Calculated properties

r2SCAN+rVV10 gives a polar tetragonal (P4mm) KNbO3(001) slab between the (001) faces of two short-circuited platinum electrodes (slab of 16 cation planes, NbO2 and KO terminating the bottom and top, fcc Pt strained to fit the film, sharp single-domain model, upward P after spontaneous reversal of the starting downward P, planes indexed from the interface with negative polarization bound charge) (remark: not checked against measurements) a layer-resolved density of states at EF for cation layer 7 of 7.9e-05 per eV per cation, a layer-resolved density of states at EF for cation layer 8 of 9.7e-07 per eV per cation, a layer-resolved density of states at EF for cation layer 9 of 4.5e-05 per eV per cation, a layer-resolved density of states at EF for cation layer 10 of 8.6e-07 per eV per cation, a layer-resolved density of states at EF for cation layer 11 of 0.00036 per eV per cation and a layer-resolved density of states at EF for cation layer 12 of 6.9e-06 per eV per cation.
r2SCAN+rVV10 gives a shorted capacitor of polar (Pca21) HfO2 (001) between NiSi2(110) electrodes (8 cation planes thick, fluorite-type NiSi2 strained to fit the film, abrupt single-domain model, polarization counted from cubic fluorite, polarized from bottom to top, with one O moved from the film's outermost layer into the electrode at the bottom interface, one per 79 Å², neutral cell, planes counted from the interface that the polarization points away from) (remark: not checked against measurements) a layer-resolved density of states at EF for cation layer 7 of 0.0021 per eV per cation and a layer-resolved density of states at EF for cation layer 8 of 0.062 per eV per cation.